{"compound": "GaInZnO4", "space_group": "R3m", "system": "substitutional Mg on the Ga site, ordered host, 1×10²⁰ defects per cm³ in charge state -1, excluding free-carrier scattering", "method": "HSE06 (partly with r2SCAN force constants) + T-matrix and Boltzmann transport", "remark": "the same calculation in r2SCAN missed its lab check on dopants that give free carriers; the defect's scattering is probably a little low; the real, disordered material conducts heat much less well", "mode-averaged phonon-defect scattering rate at 1.5 THz with only the interatomic force constants (IFCs) perturbed [ns⁻¹]": 0.23, "mode-averaged phonon-defect scattering rate at 2 THz with only the interatomic force constants (IFCs) perturbed [ns⁻¹]": 0.80}
{"compound": "zinc-blende BP", "system": "substitutional Cr on the B site, 1E20 defects/cc, defect charge -1, free-carrier scattering off", "method": "PBEsol (partly with r2SCAN force constants) + T-matrix and Boltzmann transport", "remark": "the same calculation in r2SCAN missed its lab check on dopants that give free carriers; from a small supercell, whose images affect the defect strongly", "mode-averaged phonon-defect scattering rate at 1.5 THz with only the interatomic force constants (IFCs) perturbed [ns⁻¹]": 0.092, "mode-averaged phonon-defect scattering rate at 2 THz with only the interatomic force constants (IFCs) perturbed [ns⁻¹]": 0.30, "mode-averaged phonon-defect scattering rate at 3 THz with only the interatomic force constants (IFCs) perturbed [ns⁻¹]": 1.6, "mode-averaged phonon-defect scattering rate at 4 THz with only the interatomic force constants (IFCs) perturbed [ns⁻¹]": 5.9, "mode-averaged phonon-defect scattering rate at 6 THz with only the interatomic force constants (IFCs) perturbed [ns⁻¹]": 130, "mode-averaged phonon-defect scattering rate at 8 THz with only the interatomic force constants (IFCs) perturbed [ns⁻¹]": 160}
{"compound": "diamond (C)", "system": "substitutional La, charge state q = 0, spin S = 1/2, defect density 1×10²⁰ cm⁻³", "method": "r2SCAN + T-matrix and Boltzmann transport", "remark": "this method missed its lab check; leaves out scattering by the defect's spin or reorientation; rough, as its electronic state depends on the k-points; the force constants are rough", "mode-averaged phonon-defect scattering rate at 4 THz with only the interatomic force constants (IFCs) perturbed [ns⁻¹]": 1.0, "mode-averaged phonon-defect scattering rate at 6 THz with only the interatomic force constants (IFCs) perturbed [ns⁻¹]": 6.2, "mode-averaged phonon-defect scattering rate at 8 THz with only the interatomic force constants (IFCs) perturbed [ns⁻¹]": 27, "mode-averaged phonon-defect scattering rate at 12 THz with only the interatomic force constants (IFCs) perturbed [ns⁻¹]": 330, "mode-averaged phonon-defect scattering rate at 16 THz with only the interatomic force constants (IFCs) perturbed [ns⁻¹]": 200, "mode-averaged phonon-defect scattering rate at 24 THz with only the interatomic force constants (IFCs) perturbed [ns⁻¹]": 150}
{"compound": "bixbyite In2O3", "space_group": "Ia-3", "system": "Si on O's site, charge +4, Si relaxed off the site, like an interstitial beside a vacancy, no free-carrier scattering, 1e20 defects/cm³", "method": "PBEsol (partly with r2SCAN force constants) + T-matrix and Boltzmann transport", "remark": "the same calculation in r2SCAN missed its lab check on dopants that give free carriers; the defect's scattering is probably a little low", "mode-averaged phonon-defect scattering rate at 0.5 THz with only the interatomic force constants (IFCs) perturbed [ns⁻¹]": 1.7, "mode-averaged phonon-defect scattering rate at 1 THz with only the interatomic force constants (IFCs) perturbed [ns⁻¹]": 45, "mode-averaged phonon-defect scattering rate at 1.5 THz with only the interatomic force constants (IFCs) perturbed [ns⁻¹]": 300, "mode-averaged phonon-defect scattering rate at 2 THz with only the interatomic force constants (IFCs) perturbed [ns⁻¹]": 240, "mode-averaged phonon-defect scattering rate at 3 THz with only the interatomic force constants (IFCs) perturbed [ns⁻¹]": 200, "mode-averaged phonon-defect scattering rate at 4 THz with only the interatomic force constants (IFCs) perturbed [ns⁻¹]": 170}
{"compound": "monoclinic Ga2O3", "system": "substitutional Na on the Ga site, 1 × 10²⁰ charge-neutral defects per cm³ on octahedral gallium sites", "method": "HSE06 (partly with r2SCAN force constants) + T-matrix and Boltzmann transport", "remark": "the same calculation in r2SCAN missed its lab check; the longest shear waves are probably too slow; rough, as an atom is too loosely held to be harmonic", "mode-averaged phonon-defect scattering rate at 1 THz with only the interatomic force constants (IFCs) perturbed [ns⁻¹]": 15}
{"compound": "ZnTe", "space_group": "F-43m", "system": "substitutional P on the Zn site, 1E20 defects/cc, defect charge +1, free-carrier scattering off", "method": "PBEsol (partly with r2SCAN force constants) + T-matrix and Boltzmann transport", "remark": "the same calculation in r2SCAN missed its lab check on dopants that give free carriers; the defect's scattering is probably a little low; from a small supercell, whose images affect the defect strongly", "mode-averaged phonon-defect scattering rate at 0.5 THz with only the interatomic force constants (IFCs) perturbed [ns⁻¹]": 1.3, "mode-averaged phonon-defect scattering rate at 1 THz with only the interatomic force constants (IFCs) perturbed [ns⁻¹]": 93, "mode-averaged phonon-defect scattering rate at 1.5 THz with only the interatomic force constants (IFCs) perturbed [ns⁻¹]": 50, "mode-averaged phonon-defect scattering rate at 2 THz with only the interatomic force constants (IFCs) perturbed [ns⁻¹]": 34}